{"formula": "alpha-gallium germanium telluride", "xc": "r2SCAN+rVV10", "V/N [Å³ per atom]": 28}